Computed values

When CoMnCr2O6 in R3, rhombohedral is calculated with r2SCAN+U, the bulk/shear modulus ratio is 2.01, the vl is 8.25 km s⁻¹, the S-wave velocity VS is 4.51 km s⁻¹, the average elastic wave velocity vm is 5.03 km s⁻¹, the θ_Debye is 702 K and the theoretical minimum κL is 2.1 W/m-K.
When Ca5Zn4Ga in P4/mmm, tetragonal is calculated with r²SCAN (remark: metallic, and in good metals electrons carry most of the heat), the bulk/shear modulus ratio is 1.53, the vl is 4.41 km s⁻¹, the S-wave velocity VS is 2.61 km s⁻¹, the average elastic wave velocity vm is 2.89 km s⁻¹, the θ_Debye is 297 K and the theoretical minimum κL is 0.64 W/m-K.
When BaAuGe2 in Cmcm, orthorhombic is calculated with r²SCAN (remark: metallic, and in good metals electrons carry most of the heat), the bulk/shear modulus ratio is 2.14, the vl is 3.33 km s⁻¹, the S-wave velocity VS is 1.79 km s⁻¹, the average elastic wave velocity vm is 2.00 km s⁻¹, the θ_Debye is 200 K and the theoretical minimum κL is 0.43 W/m-K.
We ran r²SCAN on Ca2LaAu2 in P4/mbm (remark: metallic, and in good metals electrons carry most of the heat) and found that its bulk/shear modulus ratio is 2.67, its vl is 3.18 km s⁻¹, its S-wave velocity VS is 1.59 km s⁻¹, its average elastic wave velocity vm is 1.78 km s⁻¹, its θ_Debye is 175 K and its theoretical minimum κL is 0.38 W/m-K.
When MgZr2Co3 in P4/mmm, tetragonal is calculated with r²SCAN (remark: metallic, and in good metals electrons carry most of the heat), the bulk/shear modulus ratio is 1.61, the vl is 5.34 km s⁻¹, the S-wave velocity VS is 3.11 km s⁻¹, the average elastic wave velocity vm is 3.45 km s⁻¹, the θ_Debye is 409 K and the theoretical minimum κL is 1.0 W/m-K.
When SrLa2Ta2N6 in I4/mmm, tetragonal is calculated with r²SCAN, the bulk/shear modulus ratio is 1.79, the vl is 5.55 km s⁻¹, the S-wave velocity VS is 3.14 km s⁻¹, the average elastic wave velocity vm is 3.49 km s⁻¹, the θ_Debye is 418 K and the theoretical minimum κL is 1.1 W/m-K.
We ran r²SCAN on NiRh2Pt6 in C2/m, monoclinic (remark: metallic, and in good metals electrons carry most of the heat) and found that its bulk/shear modulus ratio is 2.63, its vl is 4.54 km s⁻¹, its S-wave velocity VS is 2.28 km s⁻¹, its average elastic wave velocity vm is 2.56 km s⁻¹, its θ_Debye is 312 K and its theoretical minimum κL is 0.85 W/m-K.
In experiments on P2O5 (amorphous), the longitudinal speed of sound is 3.936 km/s and the Debye temperature is 307 K (from elastic constants). We ran r2SCAN+rVV10 on O'-form P2O5 and found that its bulk/shear modulus ratio is 1.12, its vl is 6.01 km s⁻¹, its S-wave velocity VS is 3.83 km s⁻¹, its average elastic wave velocity vm is 4.21 km s⁻¹, its θ_Debye is 559 K and its theoretical minimum κL is 1.5 W/m-K.
When Nd2Mo4O15 in P-1, triclinic is calculated with r²SCAN, the bulk/shear modulus ratio is 2.74, the vl is 3.97 km s⁻¹, the S-wave velocity VS is 1.97 km s⁻¹, the average elastic wave velocity vm is 2.21 km s⁻¹, the θ_Debye is 264 K and the theoretical minimum κL is 0.71 W/m-K.
We ran r²SCAN on ScFeCo4 in F-43m, cubic (remark: metallic, and in good metals electrons carry most of the heat) and found that its bulk/shear modulus ratio is 3.54, its vl is 5.57 km s⁻¹, its S-wave velocity VS is 2.52 km s⁻¹, its average elastic wave velocity vm is 2.85 km s⁻¹, its θ_Debye is 364 K and its theoretical minimum κL is 1.1 W/m-K.
We ran r²SCAN on Sr2BN2Cl in Pnma and found that its bulk/shear modulus ratio is 2.87, its vl is 4.91 km s⁻¹, its S-wave velocity VS is 2.40 km s⁻¹, its average elastic wave velocity vm is 2.69 km s⁻¹, its θ_Debye is 296 K and its theoretical minimum κL is 0.73 W/m-K.
We ran r²SCAN on Sc4PtIn12 in Im-3m, cubic (remark: metallic, and in good metals electrons carry most of the heat) and found that its bulk/shear modulus ratio is 2.36, its vl is 3.88 km s⁻¹, its S-wave velocity VS is 2.02 km s⁻¹, its average elastic wave velocity vm is 2.26 km s⁻¹, its θ_Debye is 237 K and its theoretical minimum κL is 0.55 W/m-K.